formula & symmetry & system & method & nearest I–Ti separation [Å] & nearest I–Si separation [Å] & distance from I to the nearest ideal Si lattice site (vacant) [Å] \\
\hline
Si$_2$Ti & Fddd & I at an interstitial site, most stable site, I takes a site of Si and pushes that atom out, I next to 5 Ti and 10 Si, host Si displaced off the lattice sites & DFT-r2SCAN & 2.65 & 2.79 & 0.13 \\